monoclinic HfO2 (P21/c), Se on O's site, on the O site with 4 Hf neighbours at a mean 2.20 Å, net spin 1 μB at charge +5 and 0 μB at charge +4 by HISS (remark: it has rearranged away from the named sites; one charge is never the lowest (negative U); an unsure charge correction; such values missed their lab check) => photon energy of vertical emission on electron capture at charge +5, if radiative 5.12 eV